Calculated properties

When thermal ALD Rh on Rh(111), pulse sequence [RhCl(CO)$_{2}$]2 → H$_{2}$O$_{2}$ (doses: 10 Pa for 2 s then 100 Pa for 10 s, with 5 s purges) is calculated with a mean-field microkinetic model on optB88-vdW//rev-vdW-DF2 (worse than guessing on published processes) (remark: this model missed its lab check; the model has no sink for the precursor's carbon, so any that stays limits growth; unlimited, CVD-like growth from an endless supply of gas), the net growth per cycle (GPC) of Rh at 300 °C is 10 atoms/nm² and the net growth per cycle (GPC) of Rh at 400 °C is 200 atoms/nm². We ran harmonic transition-state theory on optB88-vdW//rev-vdW-DF2 on SiF$_{2}$_ads → SiF_ads + F_ads on silicon-terminated NbSi$_{2}$(10-12) (remark: the same calculation in rev-vdW-DF2 missed its lab check on barriers) and found that its decadic logarithm of the forward rate coefficient in s⁻¹ at 200 °C is 6.6, its decadic logarithm of the forward rate coefficient in s⁻¹ at 300 °C is 7.6, its decadic logarithm of the forward rate coefficient in s⁻¹ at 400 °C is 8.3, its log10 of the backward rate constant in site⁻¹ s⁻¹ at 300 °C and unit coverages is 6.8 and its base-10 logarithm of the reactive sticking coefficient at 300 °C is 0.0.